- monoclinic Cr₂Nb₂Ti₃ [C2/m, #12]: r2SCAN lattice parameter a 10.04 angstrom, b-axis length 3.093 angstrom, c 7.117 angstrom, calculated density 6.614 g/cm3, average nearest-neighbor distance 2.616 angstrom, cell angle beta (conventional cell) 100.1 degrees
- monoclinic Al₅Ga₄Zn (110) [P2/m, #10], 6.1 Å slab: HSE06 (remark: doubtful: it includes the strain energy of another functional's geometry) γ_surf 0.70 J m-2